Simulation summary

We ran DFT-HSE06 on a substitutional vanadium impurity at the Zr site in monoclinic ZrO2 (space group #14) (charge -2, spin 3/2, about C1 symmetry, nucleus: O with 2 Zr at 1.99 to 2.08 Å and 1 V at 2.17 Å, 2.17 Å from the atom with the most spin) and found that its ¹⁷O HFC principal value Aii (lowest in magnitude) is 2.57 MHz, its ¹⁷O principal hyperfine coupling constant (middle by magnitude) is 2.92 MHz, its oxygen-17 hyperfine interaction tensor eigenvalue farthest from zero is 3.12 MHz and its core-polarization contribution to the ¹⁷O isotropic hyperfine coupling constant is -0.15 MHz. We ran DFT-HSE06 on the (Zr_{Hf}–O_{i}) defect complex in monoclinic HfO2 (space group #14) (charge -1, spin 1/2, about C1 symmetry, nucleus: O with 2 Hf at 2.04 to 2.14 Å and 1 Zr at 2.06 Å, 2.52 Å from the atom with the most spin) (remark: this charge is never the stable one) and found that its ¹⁷O HFC principal value Aii (lowest in magnitude) is -2.08 MHz, its ¹⁷O principal hyperfine coupling constant (middle by magnitude) is -2.17 MHz, its oxygen-17 hyperfine interaction tensor eigenvalue farthest from zero is -18.9 MHz and its core-polarization contribution to the ¹⁷O isotropic hyperfine coupling constant is 4.45 MHz. We ran DFT-HSE06 on the (Be_{Ga}–H_{i}) defect complex in beta-Ga2O3 (charge +1, spin 1/2, on the Ga site with 4 O at a mean 1.84 Å, about C1 symmetry, nucleus: O with 1 Be at 1.73 Å and 2 Ga at 1.93 to 2.11 Å, with the most spin) and found that its ¹⁷O HFC principal value Aii (lowest in magnitude) is 45.7 MHz, its ¹⁷O principal hyperfine coupling constant (middle by magnitude) is 47.5 MHz, its oxygen-17 hyperfine interaction tensor eigenvalue farthest from zero is -297 MHz and its core-polarization contribution to the ¹⁷O isotropic hyperfine coupling constant is 98.3 MHz.